- bare Cu(100), ordered monolayer of the amine C18H39N (R-NH2 → RNH2*, R = octadecyl), 5.26 molecules per nm², 2 per cell: optB88-vdW on rev-vdW-DF2 geometries (remark: not checked against measurements; noisy by about 0.05 eV) bare-substrate work function 4.83 eV
- unmodified tungsten (110), ordered monolayer of the thiol C11H24OS (R-SH → RS* + ½ H2, R = 11-hydroxyundecyl), areal density 3.54 nm⁻², 1-molecule supercell: optB88-vdW on rev-vdW-DF2 geometries (remark: not checked against measurements; noisy by about 0.05 eV) bare-substrate work function 5.05 eV
- unmodified molybdenum (110), ordered monolayer of the amine C6H7N (R-NH2 → RNH2*, R = phenyl), areal density 3.58 nm⁻², 1-molecule supercell: optB88-vdW on rev-vdW-DF2 geometries (remark: not checked against measurements; noisy by about 0.05 eV) bare-substrate work function 4.84 eV
- unmodified cobalt (0001), ordered monolayer of the carboxylic acid C9H18O2 (R-COOH → RCOO* + ½ H2, R = octyl), areal density 5.44 nm⁻², 2-molecule supercell: optB88-vdW on rev-vdW-DF2 geometries (remark: not checked against measurements; noisy by about 0.05 eV) bare-substrate work function 5.23 eV
- unmodified tantalum (110), ordered monolayer of the phosphonic acid C6H7O3P (R-PO(OH)2 → RPO3H* + ½ H2, R = phenyl), areal density 5.21 nm⁻², 2-molecule supercell: BEEF-vdW on rev-vdW-DF2 geometries (remark: not checked against measurements) bare-substrate work function 5.01 eV
- unmodified ruthenium (0001), ordered monolayer of the thiol C11H24S (R-SH → RS* + ½ H2, R = undecyl), areal density 3.97 nm⁻², 1-molecule supercell: optB88-vdW on rev-vdW-DF2 geometries (remark: not checked against measurements; noisy by about 0.05 eV) bare-substrate work function 5.32 eV
- clean TiN(100) surface, ordered monolayer of the alkyne C10H18 (R-C≡CH → RCC* + ½ H2, R = octyl), areal density 4.48 nm⁻², 2-molecule supercell: optB88-vdW on rev-vdW-DF2 geometries (remark: not checked against measurements; noisy by about 0.05 eV) bare-substrate work function 3.18 eV
- unmodified silver (111), ordered monolayer of the thiol C18H38S (R-SH → RS* + ½ H2, R = octadecyl), areal density 3.97 nm⁻², 2-molecule supercell: r2SCAN+rVV10 on rev-vdW-DF2 geometries (remark: not checked against measurements) bare-substrate work function 4.56 eV